Simulation summary

At the r2SCAN meta-GGA level, tungsten(VI) oxide (WO3) (space group P2_12_12_1) shows a static dielectric constant κ of 34.8. Experimentally, WO3 (P21/c) has a static permittivity of 300.

According to r²SCAN and PBEsol+U, Hf3Mn2S8 (space group C2/m) has a static dielectric constant κ of 24.3.